Computed values

Formula & Space group & Theory & Largest atomic moment [μB] & Magnetisation [T] & Size of the spin polarisation at Fermi level [%] & Lead of parallel spins over the best other order [meV per magnetic atom] \\
\hline
CeIn & Pmmm & r²SCAN & 1.21 & 0.00 & 0.0 & -10 \\
cubic chromium rhodium nitride Cr3RhN & #221 & r²SCAN & 2.32 & 0.00 & 0.0 & -325 \\